Within GLLB-SC, monoclinic TeSe5 (C2) is found to have an effective mass of electrons of 0.10 mₑ.